Simulation summary

| Formula | System | Theory | Remark | Dissociation energy at 0 K [eV] |
|---|---|---|---|---|
| formation of the Br⁺ fragment ion from gaseous SiHFClBr⁺ by neutral loss of SiHFCl | - | ωB97M-V//ωB97X-D3(BJ) | not checked against measurements | 4.88 |
| gas-phase dissociation SiMe2F⁻ → SiMeF + CH3⁻ | - | ωB97M-V//ωB97X-D3(BJ) | not checked against measurements | 3.39 |
| gas-phase dissociation InH2(hmds)⁻ → InH(hmds)⁻ + H | hmds: bis(trimethylsilyl)amido | ωB97M-V//ωB97X-D3(BJ) | not checked against measurements | 1.85 |
| gas-phase dissociation AlMe2(iBu)⁺ → AlMe2⁺ + iBu | - | ωB97M-V//ωB97X-D3(BJ) | not checked against measurements | 1.25 |
| SnOI⁻(g) → SnI(g) + O⁻(g) | - | ωB97M-V//ωB97X-D3(BJ) | not checked against measurements | 5.15 |
| the gas-phase dissociation SnMe(NH2)⁻ → Sn(NH2) + CH3⁻ | - | ωB97M-V//ωB97X-D3(BJ) | not checked against measurements | 2.74 |
| ScCl3(AsH3)⁻(g) → ScCl2(AsH3)⁻(g) + Cl(g) | - | ωB97M-V//ωB97X-D3(BJ) | not checked against measurements; a ground state's spin is unsure | 5.67 |
| reaction CHF2CHF⁺(g) → C2HF3⁺(g) + H(g) | parent molecule: 1,2,2-trifluoroethyl radical | ωB97M-V//ωB97X-D3(BJ) | not checked against measurements | 2.47 |
| formation of the Br⁺ fragment ion from gaseous NCl2Br⁺ by neutral loss of NCl2 | - | ωB97M-V//ωB97X-D3(BJ) | not checked against measurements | 3.35 |
| gas-phase dissociation AlCpCl2⁻ (rearranged) → AlCl2 + Cp⁻ | - | ωB97M-V//ωB97X-D3(BJ) | not checked against measurements | 2.32 |
| gas-phase dissociation In(NMe2)⁻ → In⁻ + NMe2 | - | ωB97M-V//ωB97X-D3(BJ) | not checked against measurements; an atom's spin-orbit lowering may be too small; more diffuse functions might bind the anion more | 2.30 |
| gas-phase dissociation GaMe2(nBu)⁺ → GaMe2 + nBu⁺ (rearranged) | - | ωB97M-V//ωB97X-D3(BJ) | not checked against measurements | 2.05 |
| the gas-phase dissociation SrI2⁺ (rearranged) → SrI + I⁺ | - | ωB97M-V//ωB97X-D3(BJ) | not checked against measurements | 5.81 |
| the gas-phase dissociation AlMe2(OH)⁺ → AlMe2 + OH⁺ | - | ωB97M-V//ωB97X-D3(BJ) | not checked against measurements | 9.47 |
| formation of the Br⁺ fragment ion from gaseous SiF3Br⁺ by neutral loss of SiF3 | - | ωB97M-V//ωB97X-D3(BJ) | not checked against measurements | 4.49 |
| fragmentation of gas-phase CF3OCHF2⁺ to CF3⁺ and neutral CHF2O | parent molecule: difluoromethyl trifluoromethyl ether | ωB97M-V//ωB97X-D3(BJ) | not checked against measurements; the ion is at best metastable | 0.81 |